Computed values

the gas-phase reaction ZrF4(NMe3) → ZrF4 + NMe3
functional: a collision-limit estimate on CCSD(T)//PBE0-D3(BJ)
remark: not checked against measurements
upper-limit estimate of log10(k<sub>∞</sub> / s⁻¹) at T = 200 °C: 5.2
upper-limit estimate of log10(k<sub>∞</sub> / s⁻¹) at T = 300 °C: 7.5
upper-limit estimate of log10(k<sub>∞</sub> / s⁻¹) at T = 400 °C: 9.1

the gas-phase reaction AlCl(NH2)2 → AlCl(NH2) + NH2
functional: a collision-limit estimate on r²SCAN-D4//PBE0-D3(BJ)
remark: not checked against measurements
upper-limit estimate of log10(k<sub>∞</sub> / s⁻¹) at T = 200 °C: -28.1
upper-limit estimate of log10(k<sub>∞</sub> / s⁻¹) at T = 300 °C: -20.0
upper-limit estimate of log10(k<sub>∞</sub> / s⁻¹) at T = 400 °C: -14.4